DFT results

1. low-cristobalite SiO2(101) (single-silanol coverage: 4.9 nm⁻²), band of the antisymmetric Hf-N stretch of N bonded to two C and Hf (mixed with the rock of CH3 bonded to N; symmetric N-C stretch of CH3 bonded to N; one mode per cell) at the reacting site after the step La-O-H* + Hf(NMe2)4 → La-O-Hf(NMe2)3* + HNMe2 (earlier: LaCp3 binds at O-H and loses Cp as CpH, then H2O replaces the grafted group's Cp with OH, releasing CpH (twice)), 1.6 nm² surface cell: PBEsol (remark: not checked against measurements; another conformer than in r2SCAN+rVV10; other bonds also changed, which the equation doesn't show; the product may have lower forms) infrared intensity (per cell, field normal to the surface) 4.8 km/mol